compound; space group; method; average distance between Lu and its 6 nearest neighbours [Å]
YLuZrP3; Cmcm; r²SCAN; 2.743